r2SCAN+rVV10 gives AgTe2 (Pa-3, #205) a ρ of 7.15 g cm⁻³, an E_coh of 2.76 eV per atom and an electronic DOS g(E_F) of 0.586 per eV per atom.
r2SCAN+rVV10 gives CuNiCoSnS4 (I-4) a ρ of 4.71 g cm⁻³, an energy relative to competing phases of 78 meV per atom and an E_coh of 4.15 eV per atom.
DFT-r2SCAN gives PtAs2O6 (P-31m, #162) a ρ of 7.57 g cm⁻³, an energy relative to competing phases of 114 meV per atom and an E_coh of 4.10 eV per atom.
r2SCAN+rVV10 gives Au2CmBr5 (P-1, #2) a ρ of 7.30 g cm⁻³, an energy relative to competing phases of 95 meV per atom and an E_coh of 3.39 eV per atom.
DFT-r2SCAN predicts that Co2CuGe3 (Pmc21) has a ρ of 8.17 g cm⁻³, an energy relative to competing phases of 61 meV per atom, an E_coh of 4.17 eV per atom and an electronic DOS g(E_F) of 0.29 per eV per atom.
DFT-r2SCAN predicts that Mn7V2Nb3 (P4/mmm, #123) has a ρ of 7.09 g cm⁻³, an E_coh of 4.33 eV per atom and an electronic DOS g(E_F) of 0.41 per eV per atom.
DFT-r2SCAN gives delafossite copper indium oxide (R-3m, #166) a ρ of 6.39 g cm⁻³ and an E_coh of 4.32 eV per atom.
r2SCAN+U predicts that potassium hexafluorotitanate(IV) (K2TiF6) (P-3m1, #164) has a ρ of 3.07 g cm⁻³. In experiments on K2TiF6 (P-3m1), the density is 3.012 g/cm³ (relative density).
r2SCAN+rVV10 gives Ag2Cu2O5Se (P-1, #2) a ρ of 6.38 g cm⁻³, an energy relative to competing phases of 58 meV per atom and an E_coh of 3.77 eV per atom.
DFT-r2SCAN gives Ca2CuIn (P-3m1) a ρ of 4.25 g cm⁻³, an energy relative to competing phases of 58 meV per atom, an E_coh of 2.93 eV per atom and an electronic DOS g(E_F) of 0.64 per eV per atom.
DFT-r2SCAN predicts that InMg3Sr (R3m, #160) has a ρ of 3.33 g cm⁻³, an energy relative to competing phases of 71 meV per atom, an E_coh of 2.05 eV per atom and an electronic DOS g(E_F) of 0.54 per eV per atom.
r2SCAN+rVV10 gives SnCuSbS4 (P4122, #91) a ρ of 4.76 g cm⁻³ and an E_coh of 3.62 eV per atom.